Compound	Symmetry	Case	Functional	VBM depth below vacuum [eV]
AlInN$_{4}$Sc$_{2}$	P4/mmm, tetragonal	(1 1 0) face, 11.1 Å thick	GGA-PBEsol	3.94